| formula | space group | method | E<sub>mix</sub> (ref. MgPt<sub>2</sub>Ni and MgPt<sub>2</sub>Co, both Cmmm) [meV/atom] | Voigt-Reuss-Hill Poisson ratio ν<sub>VRH</sub> | longitudinal wave velocity of the polycrystalline aggregate [km/s] | speed of sound (shear waves, polycrystal) [km/s] | Debye temperature derived from elastic moduli [K] |
|---|---|---|---|---|---|---|---|
| Ni<sub>2</sub>CoPt<sub>6</sub>Mg<sub>3</sub> | C2/m, no. 12 | GGA-PBEsol | -1.783 | 0.309 | 4.577 | 2.408 | 333.3 |